Compound & Symmetry & Case & Functional & Surface formation energy [J m-2] \\
\hline
cubic Cs$_{2}$H$_{6}$RbY & Fm$\bar{3}$m & (110) face & r2SCAN & 0.2 \\